Q: What does DFT-PBEsol give for tetragonal Ta$_{2}$ReC$_{2}$ [#139]?
A: The volume per atom is 11.8 Å³/atom.